HSE06 ΔSCF on r2SCAN+rVV10 geometries predicts that an F atom (in F4HW; bonded to W; accepting an H bond from O; one of 4 alike) of the adsorbed product of the step O-WF5* + Si2H6 → O-WHF4* + SiH2(SiH3)F (earlier: WF6 binds at O-H and loses F as HF) on (101) surface of α-cristobalite SiO2 with a single-silanol density of 4.9 nm⁻² (adsorbate coverage of 0.61 per nm²) (remark: its lab check passed, but had no case like this; the product may have lower forms; less sure, as electrons probably drifted into a level that the hole pulls down) has a F 1s core-electron binding energy (CEBE) from the adsorbate-free substrate's vacuum level on a scale anchored to one measured line of 691.02 eV.